First-principles data

Q: What does SevenNet-0+D3(BJ) (machine-learned potential) give for Cl substituting for Ge in cubic antiperovskite Ca3GeO (Pm-3m) (1 in 8)?
A: The substitution energy is -0.87 eV.

Q: What does HSE give for a scandium substitutional on niobium (Sc_Nb) (site 1 of 3) in monoclinic Nb5Ru (C2/m) (substituted fraction x = 1/20) (remark: doubtful: it includes the strain energy of another functional's geometry)?
A: The substitution energy is 0.23 eV.

Task: estimate the r²SCAN result for a bromine substitutional on selenium (Br_Se) in hexagonal W3Se2Te4 (P-6m2) (substituted fraction x = 1/8) (remark: doubtful: it includes the strain energy of another functional's geometry).
Answer: substitution energy 1.35 eV

Task: estimate the GGA-PBEsol result for a lithium substitutional on titanium (Li_Ti) in B11 TiAu (P4/nmm) (substituted fraction x = 1/16).
Answer: substitution energy 1.26 eV

Task: estimate the HSE result for a nickel substitutional on copper (Ni_Cu) in hexagonal Hf4CuGaC2 (P-6m2) (substituted fraction x = 1/4) (remark: doubtful: it includes the strain energy of another functional's geometry).
Answer: substitution energy -0.43 eV

Task: estimate the GGA-PBEsol result for a copper substitutional on gold (Cu_Au) in hexagonal Ti4AuC2As (P-6m2) (substituted fraction x = 1/4).
Answer: substitution energy 1.02 eV

Q: What does r²SCAN+rVV10 give for Au substituting for Zn (site 4 of 5) in 15R-ZnS (R3m) (1 in 15)?
A: The substitution energy is 3.13 eV.

Q: What does r²SCAN give for a silicon substitutional on manganese (Si_Mn) in L12 MnPt3 (substituted fraction x = 1/8)?
A: The substitution energy is 0.86 eV.

Q: What does mBEEF give for a beryllium substitutional on aluminum (Be_Al) in tetragonal ordered Ga0.75Al0.25P0.5As0.5 (P-4m2) (substituted fraction x = 1/4) (remark: doubtful: it includes the strain energy of another functional's geometry)?
A: The substitution energy is 1.51 eV.

Q: What does r²SCAN give for a cobalt substitutional on platinum (Co_Pt) in tetragonal PtNi5Ga2 (I4/mmm) (substituted fraction x = 1/4)?
A: The substitution energy is 0.70 eV.

Q: What does WC give for a cobalt substitutional on palladium (Co_Pd) in orthorhombic YScPd (Pnma) (substituted fraction x = 1/8) (remark: doubtful: it includes the strain energy of another functional's geometry)?
A: The substitution energy is 1.33 eV.

Task: estimate the HSE result for an antimony substitutional on tellurium (Sb_Te) in tetragonal BeCu2SiTe4 (I-42m) (substituted fraction x = 1/16) (remark: doubtful: it includes the strain energy of another functional's geometry).
Answer: substitution energy 1.06 eV